DFT results

At the DFT-HSE06 level, KH4F5 (I-42m) shows a computed smallest valence-to-conduction band separation at the same k-point of 9.88 eV.